Calculated properties

Within DFT (r2SCAN), an O vacancy holding one H in amorphous In-Ga-Zn oxide (In:Ga:Zn = 3:1:1) (charge -1, with H bonded to Zn at 1.66 Å, In at 2.01 Å, and 2.66 Å from the nearest O) (remark: a learned potential made the glass; this method's wavenumbers just missed their lab check) is found to have a highest harmonic wavenumber of H of 1415 cm-1 and a Bader charge of H of -0.49 e.
A surface O atom (bonded to O and 3 Zr; 2.4 Å below the adsorbate-free surface's top heavy atom) beside reacted XeF2 (split into Xe (on Zr) and 2 × F (on Zr)) on clean monoclinic ZrO₂(-111) surface (coverage 0.75 × 10¹⁴ cm⁻²) was studied in HSE06 ΔSCF on r2SCAN+rVV10 geometries (remark: its lab check passed, but had no case like this; other products may be lower), where its core-level O 1s binding energy (from the vacuum level of the adsorbate-free surface, calibrated to one measured line) equals 537.17 eV and its core-level O 1s binding-energy shift (relative to the substrate's own line) equals 2.00 eV.